crystal, symmetry, system, theory, remark, formation enthalpy [eV]
rhombohedral Al3InAs3Sb, No. 160, "neutral In self-interstitial, 32-atom supercell, elemental reference states", hybrid DFT (HSE06), doubtful: it includes the strain energy of another functional's geometry, 3.4